| crystal | case | functional | remark | result |
|---|---|---|---|---|
| monoclinic HfO2 (-111) surface after fluorination (18.3 × 10¹⁴ F atoms/cm²) | Sn atom (bonded to 4 N) of intact adsorbed Sn(NMe2)4, θ = 0.76 nm⁻² | PBEsol ΔSCF on r2SCAN+rVV10 geometries | not checked against measurements; the surface is metastable, as it has a lower form; a bond of the surface opens | core-level Sn 3d5/2 binding-energy shift relative to Sn bonded to 4 N in gaseous Sn(NMe2)4 2.53 eV |
| SnO2(110) (rutile, clean surface) | surface Sn atom (bonded to 5 O, and to Cl of the adsorbate; 1.3 Å below the adsorbate-free surface's top heavy atom) beside reacted SiMe3Cl (split into C3H9Si (on O) and Cl (on Sn)), θ = 0.78 nm⁻² | r2SCAN ΔSCF on r2SCAN+rVV10 geometries | its lab check passed, but had no case like this; other products may be lower; less sure, as electrons probably drifted into a level that the hole pulls down | Sn 3d5/2 binding energy shift relative to the substrate peak 0.22 eV; final-state component of the Sn 3d5/2 CLS (referenced to the substrate line) 0.08 eV |